Computed values

Q: What does r2SCAN+rVV10 give for an adsorbed Cu monomer on compressively strained Pt(111) (3%, biaxial) (remark: the program warned about an electronic state)?
A: The shortest distance to an Pt atom at the most stable adsorption site is 2.47 Å, the perpendicular height over the clean surface's highest atom, in the most favorable site is 1.90 Å, the net Bader charge at the lowest-energy adsorption site is 0.42 e, the absolute Hirshfeld spin moment of the adatom at its most stable site is 0.00 Bohr magnetons and the energy cost of moving from the fcc to the hcp hollow is 0.051 eV.